First-principles data

1. WSi2 [I4/mmm], free-standing 0.91 nm thick (110) film, 4 atomic layers, 300 K, current along [1-10]: PBEsol on rescaled r2SCAN geometries (remark: not checked against measurements) ballistic conductance per width (Fermi level shifted by -0.2 eV) 7.91 G₀/nm, ballistic conductance per width (Fermi level shifted by -0.1 eV) 7.45 G₀/nm, ballistic conductance per width (Fermi level shifted by +0.1 eV) 6.17 G₀/nm, ballistic conductance per width (Fermi level shifted by +0.2 eV) 6.42 G₀/nm